DFT results

bare Ru(0001) versus methylated amorphous SiO2 (a model of SiOCH), with 2.8 Si-CH3 and 1.4 OH per nm², initial uptake of tricarbonyl(trimethylenemethane)ruthenium after the inhibitor trimethylamine (100 Pa; a full layer wherever it stays), precursor pressure of 10 Pa | transition-state theory on rev-vdW-DF2//r2SCAN+rVV10 (no better than guessing on published processes) (remark: this method missed its lab check on sticking probabilities; first steps on ideal surfaces, not a film's selectivity; one patch of a glass that a learned potential made; the slab may have a lower form; this approach missed its lab check on selectivity; uptake on Ru(0001) is rough; uptake on SiOCH may be too low) | log10 of the relative uptake rate on Ru(0001) versus SiOCH at 150 °C: -3.1